[HSE06 on r2SCAN geometries] amorphous InGaZnO4 cooled from the melt at 3 K/ps, Zn atom (bonded to 5 O; 3.17 Å from the defect) at interstitial H (charge +1; as a hydroxyl; nearest metals Ga at 2.3 Å, Ga at 2.4 Å, In at 2.6 Å, Ga at 3.0 Å and Ga at 3.0 Å) (remark: such values missed their lab check; a learned potential made the glass): QCC C_Q for Zn-67 = -21.8 MHz